First-principles data

r²SCAN+D3(BJ)-ATM run on ordered Ga0.875Al0.125Te0.25Se0.75 (space group P3m1), Cd(Ga) defect (site 3 of 7), 1/28 substitution finished: substitution energy = 1.00 eV
DFT-PBEsol run on L12 TiPd3 (space group Pm-3m), Cd substituting for Pd, 1 in 24 finished: substitution energy = 1.60 eV
DFT-r2SCAN run on Pd3In (space group Pm-3m), Mo substituting for In, 1 in 8 finished: substitution energy = 0.89 eV
DFT (LDA) run on BaTeS3 (space group Pnma), Sr substituting for Ba, 1 in 8 (remark: doubtful: it includes the strain energy of another functional's geometry) finished: substitution energy = 0.42 eV
DFT-PBEsol run on Pb1 Se2 (space group I4/mcm), Be(Pb) defect, 1/8 substitution (remark: doubtful) finished: substitution energy = 0.71 eV
DFT-PBEsol run on fcc Pt, Sn(Pt) defect, 1/27 substitution (remark: doubtful) finished: substitution energy = -1.44 eV
DFT-HSE06 run on SrCaInN (space group Cmcm), Ba substituting for Ca, 1 in 8 finished: substitution energy = 1.04 eV
MACE-MPA-0 (machine-learned potential) run on SrTa4O11 (space group P6322), Ir substituting for Ta (site 2 of 2), 1 in 8 finished: substitution energy = 8.37 eV
MACE-MPA-0+D3(BJ) (machine-learned potential) run on InGa2Al3Sb6 (space group Pm), Tl substituting for Ga (site 1 of 2), 1 in 8 finished: substitution energy = 0.70 eV
DFT-r2SCAN run on Hf3ZrO8 (space group I-42m), Bi substituting for Zr, 1 in 5 finished: substitution energy = 8.81 eV
DFT-PBEsol run on C1 Si7 (space group P-4m2), B(Si) defect (site 2 of 4), 1/28 substitution finished: substitution energy = 1.40 eV
DFT-HSE06 run on Y3Ag2Al7 (space group C2/m), Zn substituting for Al (6-fold site), 1 in 21 finished: substitution energy = 0.30 eV
DFT-PBEsol run on ilmenite-type cadmium metastannate, substitutional Er impurity at the Sn site, 1 of 8 replaced finished: substitution energy = -2.40 eV
PET-OMat-S (machine-learned potential) run on As1 B5 P3 Sb1 (space group R3m), Ge(P) defect (site 3 of 3), 1/12 substitution finished: substitution energy = 1.44 eV
DFT-HSE06 run on Ag2 Si1 Sr1 Te4 (space group I222), Sb(Si) defect, 1/4 substitution (remark: doubtful: it includes the strain energy of another functional's geometry) finished: substitution energy = 1.23 eV
PET-OMat-S (machine-learned potential) run on Ag1 Ba2 Co1 N1 (space group P4/mmm), Fe(Co) defect, 1/6 substitution (remark: doubtful: the cells may differ in a second way, such as a distortion that only some of them made, so their differences needn't come from the stated change) finished: substitution energy = 0.36 eV